Calculated properties

Task: estimate the r2SCAN+rVV10 result for vacancy-compensated Eu-doped Pca2₁ ZrO$_2$, Eu on 12.5% of cation sites and vacancies on 3.12% of O sites (zero stress, single Zr$_{28}$Eu$_4$O$_{62}$ SQS, single domain, axis 1 ∥ long axis, axis 3 ∥ P (fluorite reference)) (remark: not checked against measurements; a more distorted form of the stress-free polar phase is lower).
Answer: piezoelectric charge constant d31 2.1 pm/V, piezoelectric charge constant d32 -3.1 pm/V, piezoelectric charge constant d15 0.7 pm/V and piezoelectric charge constant d24 12.5 pm/V